Calculated properties

SrO (space group P63/mmc) by AM05 → relative energy (rocksalt phase = 0) 55.17 meV atom⁻¹
CaO (space group Cmcm, no. 63) by MACE-MPA-0+D3(BJ) (machine-learned potential) → relative energy (rocksalt phase = 0) 100.3 meV atom⁻¹